Relaxed structures from a DFT study of the reaction HCl* → Cl* + H* on Si-terminated CoSi2(111) precovered with 9.9 Cl per nm²

They can include metastable forms and reference structures, such as a clean host or a free molecule. Learned potentials proposed many of the starting structures, and made any amorphous part.

A slab (Cl11Co36Si72), relaxed in rev-vdW-DF2 with the first 54 atoms held:
119
Lattice="11.3475 0 0 -5.6737 9.8272 0 0 0 27.5" pbc="T T F"
Si 0 2.184 6
Si 3.783 2.184 6
Si 7.565 2.184 6
Si -1.891 5.46 6
Si 1.891 5.46 6
Si 5.674 5.46 6
Si -3.782 8.735 6
Si 0 8.735 6
Si 3.783 8.735 6
Co 1.891 1.092 6.772
Co 5.674 1.092 6.772
Co 9.456 1.092 6.772
Co 0 4.368 6.772
Co 3.783 4.368 6.772
Co 7.565 4.368 6.772
Co -1.891 7.643 6.772
Co 1.891 7.643 6.772
Co 5.674 7.643 6.772
Si 0 0 7.544
Si 3.783 0 7.544
Si 7.565 0 7.544
Si -1.891 3.276 7.544
Si 1.891 3.276 7.544
Si 5.674 3.276 7.544
Si -3.783 6.552 7.544
Si 0 6.552 7.544
Si 3.783 6.552 7.544
Si 1.891 1.092 9.088
Si 5.674 1.092 9.088
Si 9.456 1.092 9.088
Si 0 4.368 9.088
Si 3.783 4.368 9.088
Si 7.565 4.368 9.088
Si -1.891 7.643 9.088
Si 1.891 7.643 9.088
Si 5.674 7.643 9.088
Co 0 0 9.861
Co 3.783 0 9.861
Co 7.565 0 9.861
Co -1.891 3.276 9.861
Co 1.891 3.276 9.861
Co 5.674 3.276 9.861
Co -3.783 6.552 9.861
Co 0 6.552 9.861
Co 3.783 6.552 9.861
Si 0 2.184 10.633
Si 3.783 2.184 10.633
Si 7.565 2.184 10.633
Si -1.891 5.46 10.633
Si 1.891 5.46 10.633
Si 5.674 5.46 10.633
Si -3.782 8.735 10.633
Si 0 8.735 10.633
Si 3.783 8.735 10.633
Si 3.827 0.016 12.189
Si -1.859 3.273 12.179
Si 1.898 3.283 12.172
Si 5.716 3.258 12.172
Si -3.758 6.546 12.178
Si 3.783 6.512 12.167
Si -0.018 6.585 12.188
Si -5.64 9.807 12.178
Si 1.937 9.793 12.178
Co 7.609 2.148 12.928
Co 5.695 5.439 12.948
Co 1.831 5.463 12.933
Co 3.826 8.665 12.93
Co 0.022 2.178 12.983
Co 3.8 2.223 12.957
Co -1.891 5.469 12.989
Co -3.738 8.729 12.957
Co 0.036 8.776 12.983
Si 1.925 1.085 13.609
Si 9.493 1.028 13.67
Si 5.678 1.147 13.738
Si 7.573 4.333 13.657
Si 3.762 4.417 13.652
Si 1.9 7.648 13.73
Si 5.747 7.626 13.729
Si -1.846 7.661 13.739
Si -0.046 4.335 13.759
Si 7.723 1.967 15.229
Si 1.685 5.474 15.183
Si 3.872 8.573 15.201
Si -0.003 2.177 15.342
Si 3.809 2.467 15.269
Si -1.923 5.425 15.3
Si 5.719 5.467 15.256
Si -3.755 8.75 15.277
Si 0.181 8.885 15.298
Co 1.992 1.182 15.827
Co 9.553 0.874 15.945
Co 7.495 4.145 15.905
Co 3.64 4.755 15.957
Co 5.8 7.617 16.043
Co -1.81 7.691 16.018
Co 5.664 1.43 16.055
Co -0.093 4.318 16.121
Co 2.023 7.579 16.099
Si 3.86 0.138 16.459
Si 0.061 6.641 16.633
Si 0.152 0.039 16.747
Si 1.943 3.357 16.684
Si -3.674 6.411 16.675
Si 9.41 3.043 16.76
Si 5.389 3.608 16.889
Si 2.576 9.444 17.406
Si 3.191 6.297 17.613
Cl 6.51 0.814 18.045
Cl 5.092 7.141 18.17
Cl -0.183 5.303 18.279
Cl -1.841 8.837 18.271
Cl 2.202 2.824 18.68
Cl -3.409 6.083 18.721
Cl 0.603 0.124 18.776
Cl 9.209 2.879 18.829
Cl 5.523 3.716 18.961
Cl 3.102 9.281 19.436
Cl 2.639 5.944 19.585
